DFT results

Compound & Space group & Case & Functional & Remark & Surface energy [J m⁻²] \\
\hline
rock-salt LuBi & Fm-3m & (001) surface, 12.3 Å film & DFT-LDA & doubtful: it includes the strain energy of another functional's geometry & 0.67 \\
Ga$_2$AlAsSb$_2$ & No. 119 & (100) face, 8.0 Å film & SevenNet-0 (machine-learned potential) & - & 0.10 \\
alpha-cristobalite GeO$_2$ & No. 92 & (001) face, 7.2 Å film & DFT (PBE) & doubtful: it includes the strain energy of another functional's geometry & 1.36 \\
zincblende AlP & No. 216 & (110) face, 5.8 Å film & DFT (PBE) & - & 0.95 \\
chalcopyrite CuGaSe$_2$ & - & (110) face, 8.0 Å film & DFT-LDA & doubtful: it includes the strain energy of another functional's geometry & 0.55 \\
Ba$_2$Ag$_2$CS & No. 187 & (11$\bar{2}$0) face, 8.5 Å film & DFT-LDA & doubtful: it includes the strain energy of another functional's geometry & 0.77 \\
t-HfO$_2$ & - & (100) face, 3.6 Å film & revPBE & - & 0.66 \\
L12 La$_3$In & - & (111) face, 8.8 Å film & r2SCAN meta-GGA & - & 0.80 \\
Ga$_5$AlN$_6$ & No. 157 & (10$\bar{1}$0) face, 4.8 Å film & r2SCAN meta-GGA & - & 2.08 \\
Al$_2$AsBi & No. 156 & (11$\bar{2}$0) face, 6.4 Å film & DFT (PBEsol) & - & 0.49 \\
cassiterite (SnO$_2$) & - & (100) face, 9.5 Å film & DFT (PBEsol) & - & 1.30 \\
ordered ZnS$_{0.5}$Se$_{0.5}$ & No. 160 & (11$\bar{2}$0) face, 7.8 Å film & TPSS & doubtful: it includes the strain energy of another functional's geometry & 0.31 \\
Zr$_2$AlN & No. 194 & (10$\bar{1}$0) face, 11.2 Å film & DFT (PBEsol) & - & 2.40 \\
Al$_3$NAs$_2$ & No. 119 & (100) face, 9.4 Å film & revTPSS & doubtful: it includes the strain energy of another functional's geometry & 0.63 \\
ZrTiN$_2$O & No. 9 & (010) face, 10.8 Å film & DFT (PBE) & - & 1.26 \\
ordered MgS$_{0.5}$Se$_{0.5}$ & No. 166 & (11$\bar{2}$0) face, 3.8 Å film & MACE-MPA-0 (machine-learned potential) & - & 0.49 \\
HfSiO4 & P21/c & (001) surface, 7.5 Å film & SevenNet-l3i5 (machine-learned potential) & - & 1.11 \\
VW & No. 65 & (100) face, 9.3 Å film & PET-OMAD-S (machine-learned potential) & - & 3.60 \\
orthorhombic PtSi & - & (100) face, 8.4 Å film & optB88-vdW & doubtful: it includes the strain energy of another functional's geometry & 1.67 \\
LiMnAsO$_4$ & No. 82 & (100) face, 7.5 Å film & DFT (PBE) & - & 0.51 \\
CuAl$_4$ & No. 71 & (001) face, 14.0 Å film & r2SCAN meta-GGA & doubtful: it includes the strain energy of another functional's geometry & 0.98 \\
Ti2Ag & I4/mmm & (001) surface, 12.1 Å film & WC & doubtful: it includes the strain energy of another functional's geometry & 2.96 \\
In3Ga2As4Sb & Imm2 & (100) surface, 4.2 Å film & DFT (PBEsol) & - & 0.45 \\
YSc$_2$N$_3$ & No. 164 & (10$\bar{1}$0) face, 11.3 Å film & PET-MAD-S 1.6 (machine-learned potential) & - & 3.10 \\